Simulation summary

* rutile TiO2, (100) film strained 50% of the way to the lattice of RhO2, space group Pnn2, the ideal rutile cell's axes, single domain at 0 K and fixed strain: DFT (PBEsol) (remark: the same calculation in r2SCAN+rVV10 missed its lab check; functionals disagree on whether it's polar; the field probably drives it into or near another form; the cell is polar, so this may be a frozen ferroelectric's response; undoped rutile TiO2 comes out much too soft) through-thickness large-signal dielectric constant κ for a ±1 MV/cm field swing 362, out-of-plane induced polarization at 1 MV/cm 31.93 μC/cm², out-of-plane W_st at 1 MV/cm 19.12 J/cm³